akimotoite (MgSiO3) (space group R-3) was studied in PBEsol+D3(BJ) (remark: doubtful: it includes the strain energy of another functional's geometry), where its formation energy per atom equals -2.9 eV per atom. In the lab, it shows a formation enthalpy of -1486.6 kJ/mol (ilmenite, 298 K). Within SCAN+rVV10, FrLuSe₂ (space group R3̄m) is found to have an average electron effective mass of 0.41 m_e. Hf₃TaNb₂Au₂ (space group I4mm) was studied in PBEsol, where its formation energy per atom equals -0.2 eV per atom. Within r2SCAN, MoAl (space group Pmma) is found to have a N(E) within ~0.2 eV of EF of 0.530 states/eV per atom and a mean Fermi speed of 5.453 10⁵ m/s. Mn₂SnNi₉ (space group P3̄m1) was studied in r2SCAN, where its D_calc equals 8.973 g/cm3, its average nearest-neighbor distance equals 2.511 Å, its lattice parameter a equals 5.094 Å, its cell length c equals 6.232 Å and its ⟨dNN⟩ (Sn site, 12-fold coordination) equals 2.571 Å. Within r²SCAN+rVV10, Rb₂CaCl₂Br₂ (space group I4/mmm) is found to have a calculated minimum direct band gap of 5.178 eV. AuSn (space group P6̄m2) (in the AuAl lattice) was studied in r2SCAN, where its average nearest-neighbor distance equals 2.654 Å and its ⟨dNN⟩ (Sn site, 8-fold coordination) equals 2.694 Å. AgPS (space group Pnma) was studied in SG4, where its N(E) within ~0.4 eV of EF equals 0.069 states/eV per atom.